Calculated properties

[HSE06 ΔSCF on r²SCAN+rVV10 geometries] amorphous HfO2 with 6.7 F per nm², C atom (bonded to 3 H and N; one of 6 alike) of intact adsorbed HfCp(NMe2)3, coverage 0.84 per nm² (remark: its lab check passed, but had no case like this; one small patch, and a learned potential made the glass; the surface is metastable, as it has a lower form): C 1s core ionization energy (relative to the vacuum level of the surface with no adsorbate, calibrated using one experimental peak) = 291.17 eV
[PBEsol ΔSCF on r²SCAN+rVV10 geometries] W(110) with one threefold-site O atom per two top-layer W atoms (2×1 periodicity), C atom (in C6H14N; bonded to H, N and 2 C; C-N 1.51 Å, C-C 1.53 Å) of the adsorbed product of the step SiH3(NiPr2) → SiH3* + NiPr2*, surface coverage 0.88 nm⁻² (remark: its lab check passed, but had no case like this; the product may have lower forms): BE(C 1s) relative to the Fermi edge with single-line experimental calibration = 285.03 eV
[HSE06 ΔSCF on r²SCAN+rVV10 geometries] hydroxylated anatase TiO2(001), with 4.7 terminal OH per nm², C atom (bonded to 2 H, N and C) of intact adsorbed BuNH2, coverage 0.78 per nm² (remark: the real surface's full reconstruction is left out; at best metastable, as a reacted form is lower): C 1s core ionization energy (relative to the vacuum level of the surface with no adsorbate, calibrated using one experimental peak) = 291.50 eV
[r²SCAN ΔSCF on r²SCAN+rVV10 geometries] β-Si₃N₄ (0001) surface without adsorbates, C atom (bonded to 2 H and C, and to Si of the surface) of intact adsorbed GaEt3, surface coverage 0.67 nm⁻² (remark: its lab check passed, but had no case like this; the surface is metastable, as it has a lower form; partly dissociated, with a bond stretched by over 18%; at best metastable, as a reacted form is lower): C 1s core ionization energy (relative to the vacuum level of the surface with no adsorbate, calibrated using one experimental peak) = 290.08 eV